compound, symmetry, system, theory, remark, pair interaction energy E_int (negative values indicate attraction) [eV]
Co5IrPd6, Cm, two solute atoms near each other, PET-OMat-S (machine-learned potential), -, -0.027
In3Zn2Ga10P15, P1, two solute atoms near each other, PBEsol, doubtful, 0.069
Ag4Hg2Sn2S5ClSe2, Cm, long dopant–dopant distance, vdW-DF2, doubtful: it includes the strain energy of another functional's geometry, -0.183
Ga9Al6P3As10Te2, P1, long dopant–dopant distance, r2SCAN, doubtful: the reference from which the result counts may be unsound, -0.028
TaMo3Se7Cl, Cm, long dopant–dopant distance, optB88-vdW, doubtful: it includes the strain energy of another functional's geometry, -1.025
Ga3Al19In2Sb24, P31m, pair arrangement: intermediate, PET-OMat-S+D3(BJ) (machine-learned potential), -, -0.027
Zr9Mo3PdRh5, P-31m, two solute atoms near each other, HSE06, doubtful: it includes the strain energy of another functional's geometry, -0.003
WV2O5N, Pc, far pair, HSE06, doubtful: it includes the strain energy of another functional's geometry, -0.044
In8MgSe7, Cm, pair arrangement: intermediate, MACE-MPA-0 (machine-learned potential), doubtful: it includes the strain energy of another functional's geometry, -0.373
Fe25Ir2, Immm, two solute atoms near each other, PBEsol, "doubtful: the cells may be in different spin or electronic states, so their differences needn't come from the stated change", -0.058
Au8CdCu5Zn2, Cm, long dopant–dopant distance, SOGGA11, doubtful: it includes the strain energy of another functional's geometry, -0.154
La3Zn8GaIn3, P1, two solute atoms near each other, PBEsol, doubtful: the reference from which the result counts may be unsound, 0.061
Mg2Nb16C9, C2/m, two solute atoms near each other, PET-MAD-S 1.6 (machine-learned potential), -, 0.132
NaSc7C6, P21, long dopant–dopant distance, LDA, doubtful: it includes the strain energy of another functional's geometry, 0.558
Ru8PtRh3, P-1, pair arrangement: intermediate, MACE-MPA-0 (machine-learned potential), -, -0.012
Ca3Mg3Pd5AuGa6, C2/m, two solute atoms near each other, HISS, doubtful: it includes the strain energy of another functional's geometry, 0.041
Mn3Al8CdSi, Cm, long dopant–dopant distance, MACE-MPA-0 (machine-learned potential), -, 0.238
SnBGe10, P1, long dopant–dopant distance, HSE06, doubtful: it includes the strain energy of another functional's geometry, 0.011
ZrV9Mo2Si4, P1, long dopant–dopant distance, HSE06, doubtful: it includes the strain energy of another functional's geometry, -0.518
In4Ga4SiP5Sb2, P3m1, long dopant–dopant distance, WC, doubtful: it includes the strain energy of another functional's geometry, -0.466
Pd7SeTe8, P3m1, two solute atoms near each other, r2SCAN-L, doubtful: it includes the strain energy of another functional's geometry, -0.186
MgAl11N8As4, P3m1, pair arrangement: intermediate, HSE12s, doubtful: it includes the strain energy of another functional's geometry, 0.884
Ta3Co6AsP5, P31c, far pair, r2SCAN+rVV10, doubtful: it includes the strain energy of another functional's geometry, -0.035
AlIn8As9, Cm, pair arrangement: intermediate, PBEsol, -, -0.044